At the AM05 level, AuCu3Zn4 (P4/mmm) shows a D(E) averaged from about 0.4 eV below to about 0.4 eV above E_F of 0.251 states/eV per atom.